Calculated properties

According to r2SCAN+rVV10, MgCp2 adsorbed on bare Pd(111) (coverage 0.95 per nm², reacted: split into MgC5H5 (on Pd) and C5H5 (on Pd), 5 Mg-C bonds opened) has a shortest Mg-Pd bond length between adsorbate and surface of 2.61 Å and a shortest C-Pd bond length between adsorbate and surface of 2.09 Å.